rev-vdW-DF2 run on MgCp2 adsorbed on bare NiAl(110), associative (non-dissociative) adsorption at 1.08 nm⁻² (remark: partly dissociated, with a bond stretched by over 18%) finished: shortest bond from adsorbate Mg to surface Ni = 2.71 Å